First-principles data

Hf2GeSiO8 in I-4m2 by PBE → calculated Eg (direct) 4.686 eV
Ta3Ti2V2C7 in No. 166 by PET-MAD-S 1.6 (machine-learned potential) → elastic stiffness constant C44 201.1 GPa
In2AlAsSb2 in No. 156, +1.6% biaxial strain in the (0001) plane by PBEsol (remark: doubtful) → electronic DOS in a window of about ±0.2 eV centered on the Fermi energy 0.048 states/eV per atom
SrZrB4C4 in P4/m by PET-OMAD-S (machine-learned potential) → incompressibility 176 GPa
ordered Hg0.25Zn0.75Se in No. 8 by PBE → effective mass of electrons 0.05 mₑ
AgGaSeS in No. 24, -1% biaxial strain in the (001) plane by r²SCAN → longest S–neighbour distance in the first coordination sphere 2.531 Å, strain perpendicular to the (001) plane 1.456 %
cubic perovskite PbTiO3 by PBE0 → calculated band gap Eg 3.43 eV
ZrTaMo2Si4 in Pmm2 by PET-OMat-S (machine-learned potential) → formation energy -0.23 eV/atom